DFT results

Within r²SCAN+SOC, rock-salt ScP (space group Fm-3m) is found to have a density of states within about 0.4 eV of the Fermi energy of 0.107 states/eV per atom.
Within r2SCAN, a neutral zirconium vacancy in trigonal Al2 C2 Ta3 Zr1 (space group P3m1, no. 156) (32-atom simulation cell) is found to have a density of states within about 0.4 eV of the Fermi energy of 0.306 states/eV per atom.
Within GAM, a lead substitutional on silicon in MnP-type platinum silicide (12.5% Pb doping) is found to have a density of states within about 0.4 eV of the Fermi energy of 0.259 states/eV per atom.
Within BEEF-vdW, tetragonal Zr2Si (dizirconium silicide) (space group I4/mcm, no. 140) is found to have a density of states within about 0.4 eV of the Fermi energy of 0.612 states/eV per atom.
Within HSE06, Ir substituting for Al in Al (space group I4/mmm) (6.25% Ir) is found to have a density of states within about 0.4 eV of the Fermi energy of 0.343 states/eV per atom.
Within r2SCAN, neutral rhodium on the manganese site in tetragonal Mn1 Rh2 Zr1 (space group P4/mmm, no. 123) (32-atom simulation cell) (remark: not the ground state) is found to have a density of states within about 0.4 eV of the Fermi energy of 0.409 states/eV per atom, a spin polarization ratio near the Fermi energy of -0.93 % and a total spin magnetic moment of the cell of 33.72 Bohr magnetons.
tetragonal Al1 Bi1 La6 (space group P4/mmm, no. 123) was studied in r²SCAN+SOC, where its density of states within about 0.4 eV of the Fermi energy equals 1.176 states/eV per atom.
Within PBEsol, Ni6InAl (space group P4/mmm) is found to have a density of states within about 0.4 eV of the Fermi energy of 1.035 states/eV per atom, a spin polarization ratio near the Fermi energy of -25.09 % and a highest spin moment of any atom of 0.316 Bohr magnetons.
Cd substituting for Au in LaYAuSi3 (space group Fmmm) (1 in 4) was studied in HSE06, where its density of states within about 0.4 eV of the Fermi energy equals 0.280 states/eV per atom.
Within OFR2, tetragonal Al5 Hf1 Rh2 (space group I4/mmm, no. 139) is found to have a density of states within about 0.4 eV of the Fermi energy of 0.385 states/eV per atom.
An indium substitutional on silicon in trigonal Ca2 Pt6 Si3 (space group P31m, no. 157) (1 of 9 replaced) was studied in WC, where its density of states within about 0.4 eV of the Fermi energy equals 0.394 states/eV per atom.
Within optPBE-vdW, neutral copper on the manganese site in tetragonal Cu1 Mn1 Te2 (space group P-4m2, no. 115) (32-atom simulation cell) is found to have a density of states within about 0.4 eV of the Fermi energy of 0.544 states/eV per atom, a spin polarization ratio near the Fermi energy of 49.41 %, a total spin magnetic moment of the cell of 26.01 Bohr magnetons and a highest spin moment of any atom of 3.908 Bohr magnetons.
Within MS1, neutral selenium on the gallium site in tetragonal Ga1 In2 Se1 Te2 (space group I4mm, no. 107) (30-atom simulation cell) is found to have a density of states within about 0.4 eV of the Fermi energy of 0.394 states/eV per atom.
Bi substituting for Sb (4-fold site) in La2Pd4AuSb3 (space group C222) (1 in 9) was studied in r²SCAN+SOC, where its density of states within about 0.4 eV of the Fermi energy equals 0.433 states/eV per atom.
orthorhombic Nb2SnC (niobium tin carbide) (space group Cmcm, no. 63) was studied in r2SCAN, where its density of states within about 0.4 eV of the Fermi energy equals 0.460 states/eV per atom.
Within SCAN+rVV10, orthorhombic Ir1 Rh2 W1 (space group Amm2, no. 38) is found to have a density of states within about 0.4 eV of the Fermi energy of 0.623 states/eV per atom.
Within PBEsol, Co substituting for Fe in FeAlGe (space group P42/mmc) (1 in 8) is found to have a density of states within about 0.4 eV of the Fermi energy of 0.668 states/eV per atom.
A neutral carbon vacancy (next to 3 Mo and 3 Ti) in rhombohedral C4 Mo1 Ti2 Zr1 (space group R3m, no. 160) (32-atom simulation cell) was studied in HSE06 (remark: doubtful: the average over energy may be far from the value at the Fermi level itself, and can even change the other way), where its density of states within about 0.4 eV of the Fermi energy equals 0.218 states/eV per atom.
Within r²SCAN+D3(BJ)-ATM+SOC, a titanium substitutional on zirconium (15-fold site) in hexagonal Ge3 Zr5 (space group P6_3/mcm, no. 193) (1 of 20 replaced) is found to have a density of states within about 0.4 eV of the Fermi energy of 0.517 states/eV per atom.
Neutral lanthanum on the yttrium site in tetragonal Ga2 La1 Pd5 Y1 (space group P4/mmm, no. 123) (36-atom simulation cell) was studied in HSE06, where its density of states within about 0.4 eV of the Fermi energy equals 0.418 states/eV per atom.
Within r²SCAN-L, a neutral Sc vacancy (16-fold site) in Sc3Cu2Al7 (space group C2/m) (36-atom cell) is found to have a density of states within about 0.4 eV of the Fermi energy of 0.413 states/eV per atom.
Within WC, orthorhombic Al1 Hf6 In1 P2 (space group Amm2, no. 38) is found to have a density of states within about 0.4 eV of the Fermi energy of 0.656 states/eV per atom.
Within PBEsol, a silver substitutional on gold in orthorhombic Au1 Cu5 Zn2 (space group Pbam, no. 55) (1 of 4 replaced) is found to have a density of states within about 0.4 eV of the Fermi energy of 0.293 states/eV per atom.
Within PBEsol, In substituting for Au (site 2 of 5) in Au12Ag3Al (space group P4/mmm) (1 in 24) is found to have a density of states within about 0.4 eV of the Fermi energy of 0.288 states/eV per atom.